First-principles data

DFT-r2SCAN predicts that 15R-SiC (at 300 K) has a κ_ph ∥ a of 400 W/m-K, a LTC along the b-axis of 400 W/m-K and a c-axis phonon thermal conductivity k_ph of 320 W/m-K. In the lab, SiC (4H, P63mc) shows a thermal conductivity of 345 W/(m K) (single crystal, along c, 300 K, semi-insulating). In the lab, SiC (hexagonal α, P63mc) shows a thermal conductivity of 490 W/(m K) (single crystal, in the basal plane, 298 K).